H-terminated Ge(111) (one H per surface Ge atom), etch step (*Ge)3Ge(OH) + H2O(g) + H2O(g) → (*Ge)2Ge(OH)2 + *GeH + H2O(g) (H2O breaking the Ge-Ge back bond, with a second H2O as the proton's relay), 1.25 nm² cell by r²SCAN+rVV10 => ZPE correction to the activation energy from the adsorbed state -0.17 eV, ZPE correction to ETS (referenced to the separated reactants) 0.04 eV, zero-point correction ΔE_ZPE to the adsorption energy of the co-adsorbed reactant pair 0.20 eV, zero-point energy correction to the reaction energy from separated reactants to separated products -0.02 eV
clean Si(111)-2×2 with adatoms, reaction Si4H10(g) → Si2H5* + Si2H5* (dissociative adsorption; Si2H5 goes to the Si rest atom and Si2H5 to the Si adatom) at an adatom and the nearest rest atom (bare Si and bare Si), 1.54 nm² cell by r²SCAN+rVV10 => zero-point energy correction to the activation energy from the adsorbed state -0.03 eV, zero-point correction to ETS, with the separated reactants as the zero of energy -0.03 eV, zero-point energy correction to the adsorption energy before reaction 0.00 eV, change in zero-point energy from the separated reactants to the product 0.03 eV
hydroxylated MgO(111) surface carrying 13.1 bridging OH groups per nm², etch step *Mg + *OH + HCl(g) + H2O(g) → *Mg-Cl + H2O(g) + H2O(g) (HCl turning OH into H2O, with H2O as the proton's relay), 0.91 nm² cell by r²SCAN+rVV10 (remark: the saddle covers only a later part of the step; the saddle may be that of another motion) => zero-point correction to the activation barrier (from an intermediate) 0.00 eV, ZPE correction to ETS (referenced to the separated reactants) 0.22 eV
amorphous Si3N4 slab bearing 4.3 NH2 and 4.3 NH per square nanometer of surface, etch step (*N)2(*NH)SiF + H2O(g) → (*N)2SiF(OH)···*NH2 (H2O adding across the Si-N back bond (to *NH)), at the Si that starts bonded to F at 1.61, N at 1.70, N at 1.78 and N at 1.82 Å, 1.16 nm² cell by r²SCAN+rVV10 (remark: one patch of a glass that a learned potential made; one site of one small amorphous model; the surface is metastable, as it has a lower form) => ZPE correction to the activation energy from the adsorbed state -0.10 eV, ZPE correction to ETS (referenced to the separated reactants) 0.02 eV, ZPE correction to the reactant adsorption energy 0.11 eV
amorphous SiO2 surface with an OH density of 4.1 nm⁻², reaction O-H* + O-Ni(acac)* → (O)2Ni* + Hacac (later ligand exchange; following O-H* + Ni(acac)2 → O-Ni(acac)* + Hacac; the grafted Ni is bonded to one O, one OH and one Si of the surface), 1.45 nm² cell by r²SCAN+rVV10 (remark: a structure isn't fully relaxed; one patch of a glass that a learned potential made) => zero-point energy correction to the activation energy -0.16 eV
HfF4(-111), ligand transfer F* + AlCl(CH3)2 → Cl* + AlF(CH3)2, which hands Cl to a top Hf atom (originally bonded to 6 F), 1.78 nm² cell by r²SCAN+rVV10 => zero-point correction to the activation barrier from the adsorbed state 0.00 eV, ZPE(TS) − ZPE(separated reactants) 0.08 eV, zero-point correction to the adsorption energy before reaction 0.08 eV, zero-point energy correction to the reaction energy, from separated reactants to separated products 0.00 eV
bare Cu2O(111), reaction InMe3 → InMe2* + Me* (dissociative adsorption), 1.24 nm² cell by r²SCAN+rVV10 (remark: a more strongly bound state lies off this path; the gas binds more strongly elsewhere, from where a barrier would be higher; the reference surface relaxed to a lower form; the surface rearranged as it relaxed) => zero-point energy correction to the activation barrier from the adsorbed state -0.05 eV
bare GaN(10-10), reaction C3H8(g) → CH(CH3)2* + H* (dissociative adsorption; CH(CH3)2 goes to the Ga atom and H to the N atom) at two top atoms that face each other across a trough (bare Ga and bare N), 1.32 nm² cell by r²SCAN+rVV10 => zero-point energy correction to the activation energy from the adsorbed state -0.14 eV, zero-point correction to ETS, with the separated reactants as the zero of energy -0.11 eV, zero-point energy correction to the adsorption energy before reaction 0.02 eV, change in zero-point energy from the separated reactants to the product 0.02 eV